Simulation summary

Formula; Space group; Method; Remark; Computed VBM–CBM gap [eV]
TaNiSr2O6; Fm-3m; HSE06; -; 0.00
Zn2Pt4MgGe; P4/mmm; r2SCAN; -; 0.00
Au6Mg5Sc; Immm; r2SCAN; -; 0.00
NpIn2CsI6; R3; HSE06; -; 2.67
LaMn2SiN; Cmcm; HSE06; -; 0.14
TiPd5Cu2; I4/mmm; r2SCAN; -; 0.00
Hf2ON2; P1; HSE06; -; 3.18
Au2Pd3Ba; P6/mmm; HSE06; -; 0.00
W5Zn4CuBa10O30; C2/m; HSE06; -; 3.44
Sm3Ir4Sn13; Pm-3n; r2SCAN; 4f levels left out; 0.00
Sm2LaCs3S6; C2/m; r²SCAN+rVV10; 4f levels left out; 2.52
SrGeV2O8; P-3; HSE06; -; 4.81